First-principles data

Calculations on copper at the coincidence-lattice interface of iridium (111) with the oxygen-terminated (0001) face of α-quartz SiO2 (solute at its lowest-energy site, one per 0.83 nm², with SiO2 strained -0.4% and -0.4% to fit a 13:4 surface-cell match at 13.9° rotation) with DFT (r2SCAN) (remark: an idealized interface, with no sites tried inside the SiO2; the partner has distorted) yield a shortest Cu-Ir distance from the solute of 2.66 angstrom, a shortest Cu-O distance from the solute of 3.00 angstrom, a shortest Cu-Si distance from the solute of 3.47 angstrom, a q_Bader of the Cu solute of 0.39 e and a site volume of the Cu solute from Voronoi tessellation of 16.4 Å³.